1. an N vacancy with added 2 F near the interface of Si2N2O on Si(001), 0.2 Å into the Si from interface 1: r²SCAN (remark: one site in one model; the defect moves or rebonds away from this site; not checked against measurements) binding energy (positive if bound) relative to 2 separate atoms of interstitial F 3.3 Å into the amorphous Si2N2O (Fermi level at the VBM of Si) 5.01 eV